First-principles data

Formula, System, Method, Remark, ΔEf (vs. H₂(g)) [eV], Shift in adsorption energy vs. the clean surface (positive if weaker) [eV]
atomic H on Al–Rh-terminated RhAl(110) in the presence of 3.0 adsorbed AlCl per nm², 1.01 nm² of surface per periodic cell, rev-vdW-DF2, this method missed its lab check on clean surfaces; the search may have missed a lower arrangement of the layer, -0.43, 0.06